rhombohedral GeTe (R3m, #160), polar rhombohedral structure, in tension along [0001], other stresses relaxed / DFT-r2SCAN / bond distance r_Ge–Te (bond with the largest elongation, ε_tensile = 7.5%) 3.466 Å / bond distance r_Ge–Te (bond with the largest elongation, ε_tensile = 8.8%) 3.493 Å / bond distance r_Ge–Te (bond with the largest elongation, ε_tensile = 10%) 3.522 Å / bond distance r_Ge–Te (bond with the largest elongation, ε_tensile = 11%) 3.544 Å / bond distance r_Ge–Te (bond with the largest elongation, ε_tensile = 12.5%) 3.581 Å / bond distance r_Ge–Te (bond with the largest elongation, ε_tensile = 15%) 3.639 Å